Formula  System  Method  Mean q$_B$(Gd) [e]  Mean q$_B$(Hf) [e]  Mean q$_B$(O) [e]
vacancy-compensated Gd-doped Pca2₁ HfO$_2$, Gd on 12.5% of cation sites and vacancies on 3.12% of O sites  on a (001) polar-phase template at 0% epitaxial strain, in its own energetically favored orientation, one Hf$_{28}$Gd$_4$O$_{62}$ quasirandom configuration  r2SCAN+rVV10  2.21  2.72  -1.37